DFT results

Formula	Symmetry	System	Functional	Remark	Result
NbAl3	I4/mmm	D022 structure, in compression along [001], other stresses relaxed	DFT-PBEsol	not checked against measurements	theoretical compressive strength at the first true-stress peak 34.1 GPa; engineering compression strain ε$_{peak}$ corresponding to the peak stress 14 %
amorphous In-Ga-Zn-O (In:Ga:Zn = 1:3:6)	-	O atom (neighbours Ga at 1.86 Å (which has 4 O), Zn at 2.02 Å (4 O), Zn at 2.03 Å (4 O), Zn at 2.11 Å (4 O)), quenched sample no. 8, free of defects, convolved with a 1 eV broadening function, energies calibrated on the observed peak of ZnO	r2SCAN with a full core hole	such values missed their lab check; a learned potential made the glass	oxygen K-edge photoabsorption onset (defined by σ reaching 0.25 Mb) 532.73 eV; centre of gravity of the oxygen K-edge X-ray absorption spectrum over 528–548 eV 538.59 eV; oxygen K-edge absorption peak energy (1st of 4 peaks) 534.8 eV; photon energy of O K-edge absorption peak 2 of 4 536.8 eV; O K-edge XANES peak position (peak 3 of 4) 542.4 eV; position of the 4th of 4 absorption peaks at the O K edge 545.4 eV
amorphous form of In$_{2}$O$_{3}$	-	O atom (bonded to 4 In; 3.50 Å from the defect) at interstitial H (charge +1; as a hydroxyl; nearest metals In at 2.4 Å, In at 2.7 Å, In at 2.7 Å, In at 2.8 Å and In at 2.8 Å)	LAK on r2SCAN geometries	such values missed their lab check; a learned potential made the glass	¹⁷O C_Q 0.81 MHz
amorphous In-Zn mixed oxide with a molar In-to-Zn ratio of 1:3	-	Zn atom (bonded to 4 O; 3.73 Å from the defect) at an O vacancy holding two H (charge 0; as two H on metals; the missing O was bonded to 4 Zn; nearest metals Zn at 1.7 Å, Zn at 2.0 Å, Zn at 2.5 Å, Zn at 3.1 Å and Zn at 3.4 Å)	HSE06 on r2SCAN geometries	such values missed their lab check; a learned potential made the glass; includes a lasting rearrangement of the glass	⁶⁷Zn quadrupole coupling C_Q (eQV_zz/h) -11.7 MHz
monoclinic ZrO$_{2}$	P2$_{1}$/c	Hf$_\text{Zr}$-O$_\text{i}$ complex, charge +2, atom: O with 2 O at 1.47 to 1.50 Å and 2 Zr at 2.29 to 2.60 Å, part of the defect	r2SCAN ΔSCF	such values missed their lab check; less sure, as charge may have moved towards the hole	O 1s core-level shift with respect to the site-averaged pristine bulk value 5.61 eV; final-state relaxation contribution to the O 1s BE shift from the perfect-lattice O site average -0.40 eV
α-cristobalite SiO$_{2}$(101) with a single-silanol density of 4.9 nm⁻²	-	reaction O-AlMe(OiPr)* + NH3 → O-AlMe(NH2)* + iPrOH (co-reactant's ligand exchange; following O-H* + AlMe2(OiPr) → O-AlMe(OiPr)* + CH4; the grafted Al is bonded to one O and one OH of the surface), computational cell spanning 1.63 nm^2	transition-state theory on rev-vdW-DF2//r2SCAN+rVV10	r2SCAN+rVV10 missed its lab check on barriers	lg(k/s⁻¹) for passage over the barrier from the adsorbed state at 300 °C 7.2; lg(k/s⁻¹) for passage over the barrier from the adsorbed state at 400 °C 7.9
baddeleyite-type HfO$_{2}$	-	S$_\text{O}$-Ta$_\text{Hf}$ complex, charge +1, on the O site with 3 Hf at 2.04 to 2.14 Å, atom: Hf with 6 O at 2.03 to 2.25 Å and 1 S at 2.55 Å, 2.6 Å from the defect	PBEsol ΔSCF on r2SCAN geometries	such values missed their lab check, which had only other elements; the frozen core may make Hf's shifts 10 to 20% too large	Hf 4f core-level shift relative to the perfect crystal 0.13 eV
decomposition SiBrCH$_{3}$* → CH$_{3}$* + SiBr* on Si/Ti-terminated C54-structured TiSi$_{2}$(131) (axes a < b < c)	-	-	harmonic transition-state theory on optB88-vdW//rev-vdW-DF2	the same calculation in rev-vdW-DF2 missed its lab check on barriers; the saddle has no imaginary mode on a rigid slab; the barrier may be too low, as DFT didn't follow the whole path	log10(k$_{f}$/s⁻¹) at 200 °C -0.4; log10(k$_{f}$/s⁻¹) at 300 °C 1.9; log10(k$_{f}$/s⁻¹) at 400 °C 3.5; log10 of the reverse reaction rate per site in s⁻¹ at unit coverages and 300 °C 6.5
amorphous In-Ga oxide (In:Ga = 1:5)	-	O atom (bonded to 1 In and 2 Ga; 3.01 Å from the defect) (the lower in coupling of 2 such) at interstitial H (charge -1; as H on metal; nearest metals Ga at 1.5 Å, In at 2.5 Å, Ga at 2.8 Å, Ga at 2.9 Å and Ga at 3.2 Å)	HSE06 on r2SCAN geometries	such values missed their lab check; a learned potential made the glass; usually not the lowest form at this charge	¹⁷O C_Q 5.49 MHz
gas-phase dissociative ionization e⁻ + Cu(acac)(NMe3) → Cu(NMe3)⁺ + acac + 2 e⁻	-	acac: acetylacetonato	PBE0-D3(BJ)//ωB97X-D3(BJ)	not checked against measurements	thermochemical threshold at 0 K 9.55 eV
charge-compensated Nd-doped tetragonal ZrO$_{2}$ (P42/nmc) with Nd on 6.25% of cation sites and vacancies on 1.56% of O sites	-	film constrained in plane to the (111) net of the polar phase, biaxially strained by -2%, own lowest-energy orientation, alloy modeled by one Zr$_{30}$Nd$_{2}$O$_{63}$ SQS	DFT-r2SCAN	not checked against measurements; 4f levels left out	computed band gap E$_{g}$ (counting any defect levels) 4.5 eV
the aqueous cleavage of the Cd-Se bond of Cd(OH)(H2O)2-SeH (a cluster model of CdSe) by OH⁻	-	3 further explicit waters, etchant at 1 mol/L, hydrolysis	LC-ωPBE-D3(BJ)/SMD//B3LYP-D4	this method missed its lab check; the metal has fewer neighbors than in many solids, so may react far more easily than its film; the metal may hold too few waters; ωB97M-V's barriers on metals are below measured ones	Gibbs free energy barrier at 25 °C (largest rise from the reactants or any preceding minimum) 57.3 kJ/mol; log10 of the per-bond transition state theory rate in s⁻¹ at 25 °C in 1 M etchant 2.8